DFT results

Fe6AlB6 (space group Cmmm) was studied in r2SCAN meta-GGA, where its shear modulus equals 168 GPa and its Young's modulus equals 408 GPa.

Within r2SCAN meta-GGA, Hf$_8$Ge$_4$Si$_6$SbTe (space group Amm2, no. 38) is found to have a shear modulus of 80 GPa and a Young's modulus of 199 GPa.

Within r2SCAN meta-GGA, Ti$_4$Cu$_3$NaO$_{12}$ (space group P$\bar{1}$, no. 2) is found to have a shear modulus of 54 GPa and a Young's modulus of 139 GPa.

Ag2Cd3Al (space group P63/mmc) was studied in r²SCAN+rVV10, where its shear modulus equals 29 GPa and its Young's modulus equals 77 GPa.

Within r²SCAN+U+rVV10, Ni(NO3)2 (space group R-3) is found to have a shear modulus of 20 GPa and a Young's modulus of 51 GPa.

Within DFT (PBEsol), RePtN$_2$ (space group P6$_3$/mmc, no. 194) is found to have a shear modulus of 171 GPa and a Young's modulus of 440 GPa.

Au$_5$Os$_4$Re$_5$Hf$_{12}$ (space group C2/m, no. 12) was studied in r2SCAN meta-GGA, where its shear modulus equals 56 GPa and its Young's modulus equals 154 GPa.

Within r2SCAN meta-GGA, InNi$_2$Sc$_2$ (space group P4/mbm, no. 127) is found to have a shear modulus of 46 GPa and a Young's modulus of 121 GPa.

TiBBi (space group Cmcm, no. 63) was studied in r2SCAN meta-GGA, where its shear modulus equals 30 GPa and its Young's modulus equals 74 GPa.

Within r2SCAN meta-GGA, Ta$_3$NaN$_4$ (space group P$\bar{3}$m1, no. 164) is found to have a shear modulus of 118 GPa and a Young's modulus of 299 GPa.

Within r²SCAN+U, Mo$_2$FeBa$_3$O$_{12}$ (space group C2/c, no. 15) is found to have a shear modulus of 23 GPa and a Young's modulus of 63 GPa.

Within r²SCAN+rVV10, Ga$_2$Zn$_2$CuLiSi$_6$S$_6$ (space group C2/m, no. 12) is found to have a shear modulus of 37 GPa and a Young's modulus of 96 GPa.

Co$_2$Zr$_6$NaCsP$_4$S$_4$ (space group R$\bar{3}$m, no. 166) was studied in r2SCAN meta-GGA, where its shear modulus equals 56 GPa and its Young's modulus equals 141 GPa.

Ti$_3$Cu$_3$O$_8$ (space group R$\bar{3}$m, no. 166) was studied in r2SCAN meta-GGA, where its shear modulus equals 37 GPa and its Young's modulus equals 102 GPa.

Hf$_5$Bi$_2$N$_4$ (space group P$\bar{3}$m1, no. 164) was studied in r²SCAN+rVV10, where its shear modulus equals 55 GPa and its Young's modulus equals 140 GPa.

Within r2SCAN meta-GGA, CdMo6S8 (space group R-3) is found to have a shear modulus of 21 GPa and a Young's modulus of 58 GPa.